crystal; system; method; remark; result
α-cristobalite SiO2(101) with 4.9 single silanols per nm²; "etch step (*CH2)2(*O)SiF + H(g) → (*CH2)2SiF• + *OH (H• breaking the Si-O back bond, from the O side; CH2 in place of two of the site's O neighbours), 1.63 nm² cell"; HSE06-D3(BJ)//r2SCAN+rVV10 with a CCSD(T) cluster correction; "this method missed its lab check on barriers; a lower path may exist; semilocal DFT tends to lower or remove radicals' barriers"; "forward barrier from the adsorbed state 2.17 eV; saddle-point energy relative to the separated-reactant asymptote 2.13 eV; reverse barrier 0.75 eV"
Si(100)-(2×1), with one H on each dimer atom; reaction Si-H* + AlCl3 → Si-Cl* + AlHCl2 (ligand's swap with surface hydrogen), 1.18 nm² cell; HSE06-D3(BJ)//r2SCAN+rVV10 with a ωB97M-V cluster correction; not checked against measurements; "forward barrier from the adsorbed state 0.90 eV; saddle-point energy relative to the reactant asymptote 0.07 eV; Ea,rev (from adsorbed products) 0.52 eV; largest energy rise from any state to any later state along the reaction coordinate, including product desorption 1.35 eV"
amorphous Si3N4 with 4.3 F and 4.3 NH per nm²; "etch step (*N)SiF3 + CH3F(g) → *N(CH3) + SiF4(g) (CH3F breaking the last Si-N back bond; once the site has reacted with 2 HF), at the Si that starts bonded to F at 1.57, F at 1.58, F at 1.58 and N at 1.67 Å, whose 1.67 Å bond breaks, 1.16 nm² cell"; r2SCAN+rVV10; "this method missed its lab check on barriers; its edge-sharing tetrahedra may be unusually reactive; one patch of a glass that a learned potential made; one site of one small amorphous model; the surface is metastable, as it has a lower form"; "forward barrier from the adsorbed state 2.67 eV; saddle-point energy relative to the separated-reactant asymptote 2.23 eV; reverse barrier height measured from the adsorbed product state 3.23 eV"